Calculated properties

RbAgF₂ (rubidium silver fluoride) (R-3m, No. 166) by GGA-PBEsol → theoretical band gap Eg 2.73 eV
C1 Si1 V1 Zr1 (P-3m1, No. 164), using the TiVCSi cell parameters by r²SCAN → electron-phonon resistivity at 300 K 22.2 uOhm cm
Zn5In2S8 (I-4m2) by GGA-PBEsol → volume 21.1 Å3/atom
ordered ZrPtGe₀.₅Si₀.₅ (R3m, No. 160) by GGA-PBEsol → lowest ω_opt(Γ) (< 0 if imaginary) 82.44 cm^-1, average high-frequency dielectric constant 16.67, orientationally averaged refractive index in the long-wavelength limit 4.082
Nb1 O8 Si2 Y1 (I-4m2, No. 119) by PET-OMAD-S (machine-learned potential) → bulk modulus K 200 GPa
Ga5Al3Sb4As4 (Amm2), +1.5% uniaxial strain along [100] by PET-OMat-S (machine-learned potential) → E(ε) − E(0) 1.626 meV atom⁻¹, uniaxial tensile stress (negative in compression) 1.260 GPa
Lu₃TlC (lutetium thallium carbide) (Pm-3m, No. 221), using the La₃TlC cell parameters by GGA-PBEsol → lowest ω_opt(Γ) (< 0 if imaginary) 34.35 cm^-1
CuCd₂GaTe₄ (copper cadmium gallium telluride) (I-4, No. 82) by HSE12s → volume 31.3 Å3/atom